First-principles data

According to r2SCAN+rVV10, the reaction [C8H17O3P]H* + MoCl5 → [C8H17O3P]MoCl4* + HCl at a full inhibitor layer of octylphosphonic acid (bound by OctPO3H2 → PC8H18O3* + ½ H2; 5.0 per nm²), less one molecule per cell, on TiN(100) (clean surface) (A = 1.78 nm² per cell) (remark: not checked against measurements; an unconfirmed saddle; the adsorbed precursor is ionized, so this holds only at about one per cell) has a ΔE‡ (from the adsorbed state) of 1.05 eV.

According to ωB97M-V//r2SCAN+rVV10, the reaction N-H* + Ru(PhEt)(Et-chd) → N-Ru(Et-chd)(PhEt·H)* (Ru(PhEt)(Et-chd) = (1-ethyl-1,4-cyclohexadiene)(ethylbenzene)ruthenium) on non-crystalline Si<sub>3</sub>N<sub>4</sub> with areal densities of 4.3 F and 4.3 NH per square nanometre (A = 1.16 nm² per cell) (remark: r2SCAN+rVV10 missed its lab check on barriers; a higher saddle may lie on the way; a lower path may exist; crowded by its periodic images; its edge-sharing tetrahedra may be unusually reactive; one patch of a glass that a learned potential made; the slab has a lower form) has a ΔE‡ (from the adsorbed state) of 2.81 eV.

According to ωB97M-V//r2SCAN+rVV10, the reaction C4H10O3P* + H2O → BuPO3H2 + OH* at a full inhibitor layer of butylphosphonic acid (bound by BuPO3H2 + H* → PC4H10O3* + H2; 5.1 per nm²) on Si(100)-(2×1) with H-Si-Si-H surface dimers (one H per dimer atom) (A = 1.18 nm² per cell) (remark: r2SCAN+rVV10 missed its lab check on layers' densities and losses) has a ΔE‡ (from the adsorbed state) of 1.19 eV, a TS energy relative to separated reactants of 0.74 eV, a reaction energy from the separated reactants to the adsorbed products of -0.49 eV, a reaction energy to the fully separated products, referenced to the separated reactants of 0.83 eV and a product desorption energy of 1.32 eV.

According to optB88-vdW//r2SCAN+rVV10, the reaction Ru(acac)(CO)2* + H2 → RuH(CO)2* + Hacac on amorphous Al2O3 with 7.2 OH per nm², carrying the product of O-H* + Ru(acac)2(CO)2 → O-Ru(acac)(CO)2* + Hacac (A = 2.22 nm² per cell) (remark: not checked against measurements; one patch of a glass that a learned potential made; the slab has a lower form) has a ΔE‡ (from the adsorbed state) of 0.99 eV, a TS energy relative to separated reactants of 0.37 eV, a reaction energy from the separated reactants to the adsorbed products of -0.43 eV, a reaction energy to the fully separated products, referenced to the separated reactants of 0.60 eV, a ΔE<sub>rxn</sub> (separated reactants → separated products, surface annealed) of 0.48 eV and a product desorption energy of 1.03 eV.

At the RPBE//r2SCAN+rVV10 level, the reaction HfCp(NMe2)3 → Hf(NMe2)3* + C5H5* (HfCp(NMe2)3 = (cyclopentadienyl)tris(dimethylamido)hafnium) on bare Cu(100) (1.01 nm² cell) (remark: r2SCAN+rVV10 missed its lab check on barriers; a higher saddle may lie on the way; crowded by its periodic images; the adsorbed molecule has a nearly broken bond) shows a ΔE‡ (from the adsorbed state) of 0.74 eV.

According to ωB97M-V//r2SCAN+rVV10, the reaction Ge2H6 → GeH3* + GeH3* on a-HfO<sub>2</sub> with a surface OH coverage of 6.7 per nm² (A = 1.19 nm² per cell) (remark: r2SCAN+rVV10 missed its lab check on barriers; a lower path may exist; one patch of a glass that a learned potential made) has a ΔE‡ (from the adsorbed state) of 1.11 eV and a TS energy relative to separated reactants of 0.43 eV.

According to HSE06-D3(BJ)//r2SCAN+rVV10, the reaction Mo(PhEt)2 → C16H19Mo* + H* (by C-H scission; Mo(PhEt)2 = bis(ethylbenzene)molybdenum) on amorphous MoO3 with 4.1 OH per nm² (a model of molybdenum's native oxide) (1.46 nm² cell) (remark: r2SCAN+rVV10 missed its lab check on barriers; a higher saddle may lie on the way; a lower path may exist; one patch of a glass that a learned potential made) has a ΔE‡ (from the adsorbed state) of 2.32 eV and a TS energy relative to separated reactants of -0.21 eV.

At the r2SCAN+rVV10 level, the reaction N-H* + Hf(MeCp)2Me(OMe) → N-Hf(MeCp)2Me* + MeOH (Hf(MeCp)2Me(OMe) = methoxo(methyl)bis(methylcyclopentadienyl)hafnium) on α-cristobalite SiO2(101) with 4.9 NH2 per nm² (1.63 nm² cell) (remark: this method missed its lab check on barriers; the slab has a lower form; the surface is metastable, as it has a lower form) shows a ΔE‡ (from the adsorbed state) of 1.22 eV and a TS energy relative to separated reactants of 0.26 eV.